According to r²SCAN molecular dynamics, the recoil ejection of TiCl from the surface of initially clean TiN(100) with 8.4 Cl atoms added per nm² (whole TiCl group kicked along the outward surface normal, 5 Ti–N bonds to the surface, group's Ti atom 2.21 Å below the topmost atom, 0.71 nm² cell, 0 K) (remark: not checked against measurements) has a kinetic energy left in the outward centre-of-mass motion of TiCl once free of the surface, estimated for a recoil of 10.87 eV of 0.55 eV and a kinetic energy left in the outward centre-of-mass motion of TiCl once free of the surface, estimated for a recoil of 11.36 eV of 1.54 eV.

According to r²SCAN + T-matrix and Boltzmann transport, manganese at the gallium position in α-Ga2O3 (R-3c, rhombohedral) (charge state +1, 3 unpaired electrons, free-carrier scattering neglected, defect concentration 1 × 10²⁰ cm⁻³) (remark: this method missed its lab check on dopants that give free carriers; leaves out scattering by the defect's spin or reorientation) has an avg. phonon-defect scattering rate (ΔM only, f = 1.5 THz) of 0.011 ns⁻¹, an avg. phonon-defect scattering rate (ΔM only, f = 2 THz) of 0.037 ns⁻¹, an avg. phonon-defect scattering rate (ΔM only, f = 3 THz) of 0.25 ns⁻¹, an avg. phonon-defect scattering rate (ΔM only, f = 4 THz) of 1.6 ns⁻¹, an avg. phonon-defect scattering rate (ΔM only, f = 6 THz) of 4.8 ns⁻¹ and an avg. phonon-defect scattering rate (ΔM only, f = 8 THz) of 7.0 ns⁻¹.

At the r²SCAN (VASP) level, Be on B's site at the coherent twin boundary on (111) in BP (F-43m) (a rotation twin, charge -1, relative to its site in the bulk on the polar fault's lower-energy side) (remark: not checked against measurements; uncertain by about 0.005 eV from the potential step across the fault) shows a relative defect energy ΔE at a hexagonal (h) site 1.0 Å from the fault mid-plane towards the anion-polar face of -0.026 eV, a segregation energy in a cubic-stacked layer 1.6 Å from the fault centre towards the cation face of -0.050 eV, a site energy at 3.6 Å from the fault center toward the anion face (cubic stacking) of 0.052 eV, a segregation energy in a cubic-stacked layer 4.3 Å from the fault centre towards the cation face of 0.005 eV and a segregation energy in a cubic-stacked layer 6.9 Å from the fault centre towards the cation face of 0.001 eV.

According to harmonic transition-state theory on RPBE//rev-vdW-DF2, MoO2Br2* → MoO2Br* + Br* on Si-terminated tetragonal MoSi2(112) with 16.9 preadsorbed Si atoms/nm² (lateral cell area: 1.24 nm²) (remark: the layer has a lower arrangement that the search missed; the surface itself rearranges; counts from the reactant's rearranged layer; the top may be too high, as its layer is in a higher form than the reactant's; may be too fast, as any rise to the separated fragments isn't counted) has a log10 of the fraction of gas-phase collisions with the surface that lead to reaction at 300 °C of 0.0.

According to HSE06, potassium in an interstitial position in MgZnSe2 (P-4m2, tetragonal) (atomically ordered alloy) (remark: the carriers may be the host's own; a lower state may be missing; a further charge may be stable; this method missed its lab check) has a maximum stable charge state, q_max of 1 e and a lower end of the stable charge-state range of 0.00 e.

At the HSE06 level, N on O's site next to N on O's site in HfO2 (Pca21) (charge +3, spin 1/2, on the O site with 3 Hf at a mean 2.10 Å and the O site with 4 Hf at a mean 2.18 Å, about C1 symmetry, nucleus: O with 3 Hf at 2.02 to 2.10 Å, 2.87 Å from the atom with the most spin) (remark: the electron may be partly the host's own) shows a ¹⁷O HFC principal value Aii (lowest in magnitude) of -4.04 MHz, an intermediate-magnitude principal value of the ¹⁷O hyperfine tensor of -4.19 MHz, a ¹⁷O principal hyperfine coupling constant (largest in magnitude) of -11.5 MHz and a core contribution to the ¹⁷O Fermi contact term of 1.76 MHz.

According to r²SCAN ΔSCF, an O atom (neighbours Ga at 1.84 Å (which has 4 O), Zn at 2.00 Å (5 O), Zn at 2.05 Å (4 O), Ga at 2.14 Å (5 O)) in a-In–Ga–Zn–O with cation ratio In:Ga:Zn = 2:1:3 (pristine, quenched model 7) (remark: not checked against measurements; a learned potential made the glass) has a ΔEB(O 1s) with respect to the pristine-film O average of -0.44 eV.

According to HSE06, an aluminum vacancy paired with gallium at the aluminum position in AlN (charge 0, spin 3/2, about Cs symmetry, nucleus: Al with 4 N at 1.86 to 1.89 Å, 1.86 Å from the atom with the most spin, mean of 2 alike, the lower in isotropic coupling's size of 2 such) has a ²⁷Al CQ of -2.74 MHz, a nuclear quadrupole coupling asymmetry η of 0.62, an atomic spin population (Voronoi partitioning) of -0.001 electrons, a spin-up minus spin-down s occupation in the atom's PAW sphere of -0.003 electrons, a p-projected spin magnetization within the atom's PAW sphere of -0.004 electrons and an integrated d spin density inside the atomic PAW sphere of 0.004 electrons.

At the rev-vdW-DF2 level, Al(dmap)(CH3)2 adsorbed on Al-terminated NiAl(100) (dmap: 1-dimethylamino-2-propoxide) (remark: some starts fell apart, so it may be short-lived) shows a ΔE_ZPE upon adsorption of 0.01 eV, a ΔΦ upon adsorption (1 adsorbate per 1.49 nm²) of -0.99 eV and a wavenumber of the stiffest harmonic adsorbate mode of 3026 1/cm.

According to PBE0-D3(BJ)//ωB97X-D3(BJ), gaseous Mn(NH2)(CO)3 (name: amidotricarbonylmanganese) (remark: not checked against measurements) has a VIE of 8.33 eV and a vertical electron affinity EA_v of 1.31 eV.

According to PBEsol ΔSCF on r²SCAN+rVV10 geometries, a C atom (bonded to 3 H and N; one of 2 alike) of intact adsorbed HNMe2 on bare Ge(100), with buckled dimers (p(2×2)) (coverage 0.78 per nm²) (remark: not checked against measurements) has a C 1s binding-energy shift relative to gas-phase HNMe2 (C bonded to 3 H and N) of -0.41 eV.

According to ωB97X-D3(BJ), the reactant complex of the gas-phase ligand exchange BH(CH3)2 + BH3 → BH2CH3 + BH2CH3 (spin multiplicity 1) has a B–C separation for the bond that undergoes scission in the reaction of 1.58 Å, a Mayer bond order for the boron–carbon bond that undergoes cleavage in the reaction of 1.24, a B–H separation for the bond that undergoes scission in the reaction of 1.29 Å, a Mayer bond order for the boron–hydrogen bond that undergoes cleavage in the reaction of 0.52, a r(B–H) for the bond made in the reaction of 1.36 Å and a B–H Mayer BO (bond made in the reaction) of 0.42.

At the r²SCAN on HSE06 geometries level, an oxygen vacancy paired with sulfur at the oxygen position in ZnO (charge +1, spin 1/2, about Cs symmetry, nucleus: O with 4 Zn at 1.93 to 1.99 Å, 3.49 Å from the atom with the most spin, mean of 2 alike) (remark: this charge is never the stable one; in a test radical the isotropic part was over 25% off the all-electron value) shows an isotropic part of the ¹⁷O hyperfine tensor of -20.3 MHz and an anisotropic ¹⁷O hyperfine coupling constant b (A∥ = a + 2b) of -5.78 MHz.

At the transition-state theory on r²SCAN+rVV10 level, the reaction O-WF5* + H2O → O-WF4(OH)* + HF (co-reactant's ligand exchange; following O-H* + WF6 → O-WF5* + HF; the grafted W is bonded to one O of the surface) on α-Al2O3(0001) bearing 15.3 bridging OH per nm² (hydroxylated) (lateral cell size 1.37 nm²) (remark: this method missed its lab check on barriers) shows a log10 of the first-order rate constant in s⁻¹ for barrier crossing from the adsorbed state at 300 °C of 3.3 and a log10 of the first-order rate constant in s⁻¹ for barrier crossing from the adsorbed state at 400 °C of 4.4.

At the ωB97M-V//ωB97X-D3(BJ) level, the gas-phase dissociation CoCp(chd)⁺ → Co(chd) + Cp⁺ (chd: 1,3-cyclohexadiene) (remark: not checked against measurements; the double hybrid and the other functionals disagree; a ground state's spin is unsure) shows a dissociation energy at 0 K of 6.28 eV.

According to ωB97M-V/SMD//B3LYP-D4, the second transition state in the aqueous cleavage of the Si-Si bond of SiH2F-SiH3 (a cluster model of silicon) by F⁻ with NH4⁺ (3 further explicit waters, etchant at 1 mol/L, its parts already together, associative path; at this point: Si-O forms and Si-Si breaks) has a Wiberg bond index of the Si–Si bond to the leaving group of 0.30, an intrinsic atomic orbital (IAO) charge on the Si center of 1.38 e and an intrinsic atomic orbital (IAO) charge of the departing silicon of -0.18 e.

According to RPBE, Pt diffusion along the Σ5 (210)[001] symmetric tilt grain boundary in fcc Ir (remark: the same calculation in r2SCAN missed its lab check) has an energy change on segregation from the lowest-energy site in bulk Ir (negative if energetically favourable) of -0.48 eV.

According to HISS + one-dimensional multiphonon theory with HSE06 coupling, iron at the hafnium position in hafnon (HfSiO4) (spin state with total moment 7 μB for defect charge +1 and 6 μB for defect charge 0, metastable form of the defect at charge +1) (remark: the spin is unsure; from an extrapolated curve; near or past the s-wave limit, so it only shows fast capture; such values missed their lab check badly, and real capture can be far faster) has a direct multiphonon hole capture cross-section at 300 K, charge state 0 of 1.5e-14 cm².

At the RPBE//rev-vdW-DF2 level, TiBr4 adsorbed on the C2H5-precovered Al-terminated Al3Ti(110) surface (5.7 C2H5/nm²) (lateral cell area: 1.4 nm²) (remark: the same calculation in rev-vdW-DF2 missed its lab check on clean surfaces) shows an Ead (negative = bound) of 0.26 eV.

At the rev-vdW-DF2 on r²SCAN+rVV10 geometries level, one Ar atom in amorphous La2Si2O7 network (at one cell's bottleneck, in a ring of 2 La, 4 Si and 6 O atoms, centred 1.58 Å from the nearest atom of the undisturbed glass, closest contact Ar to Si 2.64 Å) (remark: not checked against measurements; a learned potential made the glass; bonds of the glass change; one of the path's saddles is unconfirmed, so the barrier may be too low) shows a permeation barrier (highest point on the lowest-barrier path through the glass, relative to the free gas) of 3.26 eV and an activation energy for diffusion, from the most stable site to the top of the easiest path through the glass of 3.01 eV.

At the harmonic transition-state theory on RPBE//rev-vdW-DF2 level, the reaction Co(iPr-amd)2* → Co(CH3CH(CH3)NC(CH2)NCH(CH3)CH3)(iPr-amd)* + H* on Si-terminated CoSi2(111) precovered with 16.1 Si per nm² (1.49 nm² cell, iPr-amd: N,N'-diisopropylacetamidinate) (remark: may be too fast, as any rise to the separated fragments isn't counted; may be bound too weakly, as this method favours another spin) shows a log10 of the fraction of gas-phase collisions with the surface that lead to reaction at 300 °C of -22.1.

At the r²SCAN+rVV10 level, the etch step (*Si)CH3 + *Si-H → *Si-*Si + CH4(g) (CH4 leaving, with a neighbour's H; once the site has reacted with 2 H2) on 4H-SiC(000-1):H (1 H per top C) (0.98 nm² slab model) (remark: on the hexagonally stacked one of this polytype's two terraces) shows a zero point correction to the reaction barrier of -0.17 eV.

At the DD-r²SCAN level, Te on Si's site next to Te on Si's site in diamond cubic Si (Fd-3m) (in its lowest form at each charge) shows a V_rel (q = +1, EF = VBM) of 25.0 Å^3, a defect relaxation volume in charge state +1 at EF = E_CBM of 22.3 Å^3, a ∂E^f/∂ε_biax, (001) plane, tensile ε > 0, q = +1, EF = VBM of -196 meV/%, a strain sensitivity of the defect formation energy under [110] uniaxial tensile stress, signed minimum over orientations (q = +1, Fermi level at VBM) of -107 meV/% and a max ∂E_form/∂ε for [110] uniaxial stress, tension positive, maximum taken over orientations, charge state q = +1, εF = VBM of -76 meV/%.

According to DD-PBE0, fluorine interstitial defect in amorphous In-Ga-Zn oxide of metal composition In:Ga:Zn = 1:3:2 (site where it relaxes to a fluoride ion in charge state -1, F coordinated to two Ga atoms at 1.97 and 2.20 Å, EF at the CBM, relative to ½F2) (remark: a learned potential made the glass; not checked against measurements; one site in one model) has an E_f (q = -1) of -3.71 eV.